Computed values

amorphous InGaZnO4, O atom (bonded to 1 In, 1 Ga and 1 Zn; 3.53 Å from the defect) at interstitial H (charge -1; as a hydroxyl; nearest metals In at 2.6 Å, Zn at 2.6 Å, Ga at 2.7 Å, Ga at 2.8 Å and In at 3.0 Å); HSE06 on r²SCAN geometries (remark: such values missed their lab check; a learned potential made the glass; metals trap two of the electrons, and in HSE06 such forms are almost never as stable as charge +1; includes a lasting rearrangement of the glass); ¹⁷O quadrupole coupling C_Q (eQV_zz/h) 6.03 MHz